Calculated properties

SnCSi6 [P-42m], +2.25% uniaxial strain along [001] by PBE -> mean ε_trans -0.612 %
CoRh [P-3m1], -0.5% uniaxial strain along [11-20] by PBE -> mean ε_trans 0.136 %
In2GaAl2P5 [R3m], +2.4% uniaxial strain along [1-100] by r2SCAN -> mean ε_trans -0.585 %
BiAlPd6 [P4/mmm], -0.5% uniaxial strain along [001] by PBEsol -> mean ε_trans 0.192 %
B11 AgTi, +0.75% uniaxial strain along [001] by PBEsol -> mean ε_trans -0.297 %
Li8PbO6 (octalithium plumbate) [R-3], +1.6% uniaxial strain along [0001] by PBEsol -> mean ε_trans -0.348 %
MgZn3O4 [P3m1], +3% uniaxial strain along [0001] by PBEsol -> mean ε_trans -0.931 %
Cu2AgNi [R3m], -2% uniaxial strain along [0001] by PBE -> mean ε_trans 0.590 %
Mg2BVO6 [R3], -1.5% uniaxial strain along [11-20] by PBEsol -> mean ε_trans 0.384 %
MoYSe3 [P3m1], -0.75% uniaxial strain along [11-20] by PBE+D3(BJ) -> mean ε_trans 0.250 %
CrTiN2 [P3m1], -1.5% uniaxial strain along [0001] by PBE -> mean ε_trans 0.537 %
CuAl [R-3m], +1% uniaxial strain along [0001] by PBE -> mean ε_trans -0.242 %